## alpha-alumina in R-3c, nitrogen-on-oxygen substitution paired with a carbon-on-oxygen substitution, charge 0, spin 1/2, about C1 symmetry, nucleus: Al with 5 O at 1.85 to 2.06 Å, 2.38 Å from the atom with the most spin
HSE06 results
remark: the isotropic part lacks core polarization
principal ²⁷Al hyperfine value (smallest in size): 30.6 MHz
principal ²⁷Al hyperfine value (middle in size): 30.7 MHz
principal ²⁷Al hyperfine value (largest in size): 52.8 MHz